Computed values

Compound & Symmetry & Case & Functional & Remark & Result \\
\hline
N2 Sc1 Y1 & Pmm2 & Si replacing N (site 6 of 8), 1-in-16 replacement & SOGGA & - & calculated energy gap between occupied and unoccupied states 0.000 eV \\
Si1 Sn1 Te3 & P$\bar{1}$ & As replacing Te (site 2 of 3), 1-in-18 replacement & vdW-DF3-opt1 & - & calculated energy gap between occupied and unoccupied states 0.000 eV \\
C2 Co1 La1 & Cc & - & r2SCAN & - & calculated energy gap between occupied and unoccupied states 0.000 eV \\
Ag1 Pd3 S4 & P4$_2$/m & neutral S interstitial, 32-atom simulation cell & GAM & - & calculated energy gap between occupied and unoccupied states 0.000 eV \\
As2 Ca1 & P2$_1$/m & - & HSE06 & - & calculated energy gap between occupied and unoccupied states 0.056 eV \\
Ag2 Cd1 S1 Sn1 Te3 & Cm & Cu replacing Cd, 1-in-4 replacement & LDA & - & calculated energy gap between occupied and unoccupied states 0.000 eV \\
Ag6 O8 S1 Si1 & I4$_1$/amd & Nb replacing Ag (5-fold site), 1-in-12 replacement & LDA & - & calculated energy gap between occupied and unoccupied states 0.000 eV \\
Al5 Ga1 In1 P7 & R3m & neutral P vacancy (site 4 of 7), 42-atom simulation cell & HSE06 & - & calculated energy gap between occupied and unoccupied states 0.000 eV; largest single-site spin moment (m$_{max}$) 0.094 μB \\
cesium hexabromouranate(IV) & #225 & Gd replacing U, 1 in 4 & HSE06 & - & calculated energy gap between occupied and unoccupied states 0.000 eV; net spin magnetisation per cell 12 μB; largest single-site spin moment (m$_{max}$) 6.982 μB \\
D019 trititanium aluminide & - & - & HISS & - & calculated energy gap between occupied and unoccupied states 0.000 eV \\
delafossite ScCuO2 & R-3m & Cd substituting for Cu, 1 in 7 & DSH & - & calculated energy gap between occupied and unoccupied states 0.000 eV \\
Pb4SeTe3 & C2/m & neutral Te vacancy (site 1 of 3), 48-atom cell & PBEsol & - & calculated energy gap between occupied and unoccupied states 0.270 eV \\
O6 Os1 Sr2 & P$\bar{3}$ & neutral O vacancy, 27-atom simulation cell & HSE06 & - & calculated energy gap between occupied and unoccupied states 0.752 eV; net spin magnetisation per cell 2 μB; largest single-site spin moment (m$_{max}$) 0.624 μB \\
Ba1 Cu1 Sc1 Te3 & Cmcm & neutral Sc interstitial, 36-atom simulation cell & PBEsol & doubtful: the moment doesn't fit the electron count, so bands are partly filled on this k-mesh & calculated energy gap between occupied and unoccupied states 0.000 eV; calculated maximum gap around the Fermi energy 0.235 eV \\
BaSrCu & P1 & Zn substituting for Cu (site 2 of 2), 1 in 12 & PBEsol & - & calculated energy gap between occupied and unoccupied states 0.000 eV \\
Sb4 Te3 & R$\bar{3}$m & - & HSE06 & - & calculated energy gap between occupied and unoccupied states 0.032 eV \\
Br2 H4 Mn1 O2 & C2/m & neutral H vacancy, 36-atom simulation cell & HSE06 & not the ground state & calculated energy gap between occupied and unoccupied states 2.044 eV; net spin magnetisation per cell 19 μB; largest single-site spin moment (m$_{max}$) 4.578 μB \\
Ga2AlNP2 & Cm & neutral Ga-on-Al antisite (next to 1 N), 36-atom cell & PBEsol & - & calculated energy gap between occupied and unoccupied states 0.000 eV \\
N2 O1 Zr2 & Immm & vanadium replacing Zr, +3% biaxial strain in the (100) plane (indexed on the ordered cell), 10% V doping & HSE06 & - & calculated energy gap between occupied and unoccupied states 2.559 eV; net spin magnetisation per cell 1 μB; largest single-site spin moment (m$_{max}$) 0.734 μB \\
Hf1 Pt1 Si1 & Pnma & - & HISS & - & calculated energy gap between occupied and unoccupied states 0.000 eV \\
ordered GaP$_{0.125}$As$_{0.875}$ & R3 & Ge replacing Ga (site 2 of 4), 1-in-16 replacement & PBEsol & - & calculated energy gap between occupied and unoccupied states 0.000 eV \\
Cu3N & Pm-3m & Si substituting for N, 1 in 8 & PBEsol & - & calculated energy gap between occupied and unoccupied states 0.000 eV \\
Cd6 Cl17 K6 O1 & C2 & - & HSE06 & - & calculated energy gap between occupied and unoccupied states 2.803 eV; largest single-site spin moment (m$_{max}$) 0.892 μB \\
2H-tungsten(IV) telluride & - & Au replacing W, 1-in-8 replacement & HSE06 & - & calculated energy gap between occupied and unoccupied states 0.000 eV \\
Ga7AlP2As6 & R3m & Si substituting for Ga (site 6 of 7), 1 in 21 & HSE06 & - & calculated energy gap between occupied and unoccupied states 0.000 eV \\
ordered KTe$_{0.5}$Se$_{1.5}$ & P2$_1$/c & Sb replacing Se (site 3 of 3), 1-in-12 replacement & DD-r2SCANH & doubtful: the k-mesh, or the interpolation on it, may be too coarse & calculated energy gap between occupied and unoccupied states 0.488 eV \\
Hf3 Se2 & - & nanosheet & HSE06 & - & calculated energy gap between occupied and unoccupied states 0.000 eV \\
alpha-diarsenic tritelluride & - & Rh replacing Te (site 2 of 3), 1-in-18 replacement & rVV10 & - & calculated energy gap between occupied and unoccupied states 0.000 eV \\
As5 In7 Sb2 & I$\bar{4}$m2 & neutral In vacancy (site 3 of 4), 28-atom simulation cell & LDA & - & calculated energy gap between occupied and unoccupied states 0.000 eV \\
ordered In$_{0.25}$Ga$_{0.75}$N & Pmm2 & neutral N vacancy (next to 2 Ga and 2 In), 32-atom simulation cell & PBEsol & - & calculated energy gap between occupied and unoccupied states 0.000 eV \\
cubic barium silicide & - & Te replacing Si, 1-in-16 replacement & HSE06 & - & calculated energy gap between occupied and unoccupied states 0.027 eV \\
As2 Ge2 Te5 & P$\bar{3}$m1 & Re replacing Ge, Re doping level: 12.5% & rev-vdW-DF2 & doubtful: the moment doesn't fit the electron count, so bands are partly filled on this k-mesh & calculated energy gap between occupied and unoccupied states 0.000 eV \\